Computed values

1. NbMoCo6 [P-6m2], -3.6% uniaxial strain along [11-20]: PET-OMat-S (machine-learned potential) strain energy per atom 16.24 meV atom⁻¹, uniaxial normal stress (compression negative) -12.84 GPa
2. ordered PbZr0.5Ti0.5O3 [P4mm], -0.8% equibiaxial strain in (001): AM05 strain energy per atom 0.720 meV atom⁻¹, mean in-plane normal stress in the tension-positive convention -1.045 GPa